Computed values

## {Ca11Y1}[Al7Mg1](Si12)O48:Ce phosphor
ΔSCF with PBEsol results
hν_em: 2.513 eV

## {Ca6Lu6}[Al5Zr3](Al9Si3)O48:Ce phosphor
VASP (PBE) results
hν_em: 2.598 eV
vibrational linewidth at 300 K: 214 meV

## {Y9Ca3}[Hf4Mg4](Al9Si3)O48:Ce phosphor
ΔSCF with PBEsol results
hν_em: 2.423 eV

## {Ca10Y2}[Al3Sc3Mg2](Si12)O48:Ce phosphor
ΔSCF with PBEsol results
hν_em: 2.318 eV

## {Y12}[Sc6Al2](Al12)O48:Ce
ΔSCF with PBEsol results
hν_em: 2.462 eV

## {Lu9Y3}[Sc8](Al12)O48:Ce phosphor
VASP (LDA) results
hν_em: 2.564 eV
vibrational linewidth at 300 K: 226 meV

## {Ca8Lu4}[Mg4Sc3Al1](Si12)O48:Ce phosphor
ΔSCF with PBEsol results
hν_em: 2.335 eV

## {Ca10Y2}[Hf8](Al10Si2)O48:Ce phosphor
ΔSCF with PBEsol results
hν_em: 2.734 eV